rev-vdW-DF2 run on Ta(NH₃)F₅ adsorbed on the N-terminated (101̄1) surface of ε-TaN (remark: some starts fell apart, so it may be short-lived) finished: minimum bond length from adsorbed-species tantalum to surface nitrogen = 2.20 Å, shortest Ta-Ta bond length at the adsorbate/surface interface = 2.94 Å, minimum bond length from adsorbed-species fluorine to surface tantalum = 1.98 Å, length of the longest Ta-F bond within the adsorbed species = 2.39 Å, length of the Ta–N bond in the adsorbed state = 2.27 Å